DFT results

HSE06 on r²SCAN+rVV10 geometries run on wurtzite-type ZnS with magnesium substituted on 33.3% of the cation sites, stress-free, one quasi-random Zn32Mg16S48 cell (remark: this method missed its lab check) finished: computed band gap (counting any defect levels) = 3.80 eV
DFT-r2SCAN run on amorphous mixed oxide of indium, gallium and zinc in the atomic proportions 2:1:3, O atom (bonded to 3 In and 1 Zn; 3.06 Å from the defect) at an O vacancy holding one H (charge -1; as H on metal; the missing O was bonded to 2 In and 2 Zn; nearest metals In at 2.2 Å, In at 2.3 Å, Zn at 2.4 Å, Ga at 2.9 Å and Zn at 3.0 Å) (remark: not checked against measurements; a learned potential made the glass; it may ionize in a larger cell; metals trap two of the electrons, and in HSE06 such forms are almost never as stable as charge +1; without the cell's charged background, about 0.2 eV higher per unit of positive charge; with the core hole its sign may differ) finished: initial-state O 1s binding-energy shift (relative to its element's mean in the defect-free film) = -0.06 eV, initial-state O 1s binding-energy shift (relative to the same atom without the defect) = -0.01 eV
HSE06 on r²SCAN geometries run on amorphous mixed oxide of indium, gallium and zinc in the atomic proportions 4:1:1, H atom (of a hydroxyl; nearest O at 0.978 and 2.15 Å; its O has In at 2.15 Å (which has 6 O), In at 2.16 Å (5 O)) at interstitial H (charge -1; as a hydroxyl; nearest metals In at 2.6 Å, In at 2.7 Å, In at 2.8 Å, Zn at 3.2 Å and In at 3.2 Å) (remark: such values missed their lab check, which had only other elements; a learned potential made the glass; it may ionize in a larger cell; metals trap two of the electrons, and in HSE06 such forms are almost never as stable as charge +1) finished: quadrupole coupling C_Q of ²H = 0.261 MHz, field-gradient asymmetry η = 0.04
DFT-HSE06 run on a Si dangling bond (backed by three N) with P in place of the Si near the interface of SiO2 on Si3N4 (model 2), 2.3 Å into the amorphous Si3N4 from interface 1 (remark: one site in one model; not checked against measurements) finished: passivation reaction energy (negative if exothermic) exchanging atoms with black P and Si (Fermi level at mid-gap of amorphous Si3N4) = 0.19 eV
transition-state theory on rev-vdW-DF2//r²SCAN+rVV10 run on low-cristobalite SiO2(101) with 4.9 single silanol groups per square nanometre, reaction O-Zr(MeCp)2(OMe)* + O3 → O-Zr(MeCp)(OMe)(MeCpO3)* (oxidant's insertion; following O-H* + Zr(MeCp)2Me(OMe) → O-Zr(MeCp)2(OMe)* + CH4; the grafted Zr is bonded to one O of the surface), 1.63 nm² cell (remark: not checked against measurements; one determinant describes ozone poorly) finished: log10 of the rate constant of crossing the barrier in s⁻¹ (from the adsorbed state, 100 °C) = 11.3, log10 of the rate constant of crossing the barrier in s⁻¹ (from the adsorbed state, 200 °C) = 11.6, log10 of the rate constant of crossing the barrier in s⁻¹ (from the adsorbed state, 300 °C) = 11.8, log10 of the rate constant of crossing the barrier in s⁻¹ (from the adsorbed state, 400 °C) = 11.9
optB88-vdW//rev-vdW-DF2 run on SiHI2 adsorbed on the CH3O-precovered Si-terminated NbSi2(10-12) surface (7.8 CH3O/nm²), 1.53 nm² cell (remark: the same calculation in rev-vdW-DF2 missed its lab check on clean surfaces; the surface itself rearranges; includes a transfer of charge that depends on the cell, and is probably overstated) finished: formation energy (against HI(g), SiH4(g) and H2(g)) = -1.43 eV
RPBE//rev-vdW-DF2 run on *CHCCHCC → *CCCHCC + *H on the Al/Ru-terminated RuAl(110) facet finished: activation barrier from the adsorbed reactant = 1.00 eV
rev-vdW-DF2 run on bare α-Al2O3(1-102), ordered monolayer of the amine C8H19N (R-NH2 → RNH2*, R = octyl), 2.74 molecules per nm², 2 per cell (remark: this kind of calculation missed its lab check; such tilts were far too large) finished: mean tilt of the tails from the surface normal = 61.5 degrees
DFT-r2SCAN run on O (interstitial) at the commensurate heterointerface of Al3Sc(111) with the N-terminated (000-1) surface of wurtzite AlN, one solute atom per 1.16 nm², matched at 4:13 surface cells, rotated by 13.9°, AlN strained by 3.2% and 3.2% (remark: not checked against measurements; an idealized interface, with no sites tried inside the AlN) finished: segregation energy from an interstitial site in bulk Al3Sc (negative if bound) (most stable site) = -1.88 eV
r²SCAN on HSE06 geometries run on GaAs, vacancy-B pair (V(Ga)–B(Ga)), charge 0, spin 3/2, about Cs symmetry, nucleus: As with 4 Ga at 2.45 to 2.47 Å, 8.35 Å from the atom with the most spin (remark: the ground state is unsure; rough, as it's sensitive to the k-mesh) finished: quadrupole coupling eQVzz/h of ⁷⁵As = 17.1 MHz
HSE06 (relaxed in HSE06) run on a-SnO2:H_i, mean over samples, Fermi level at the conduction band minimum, against ½H2 (remark: a learned potential made the glass; the activation energy is too high, to judge by measurements on In-Ga-Zn oxides) finished: lowest formation energy plus long-range migration barrier (charge +1) = -0.50 eV
RPBE run on Ar at the Σ5 (001) twist grain boundary in bcc Mo, one solute atom per 0.99 nm² (remark: the same calculation in r2SCAN missed its lab check) finished: segregation energy from a substitutional site in bulk Mo (negative if bound) (most stable site) = -1.62 eV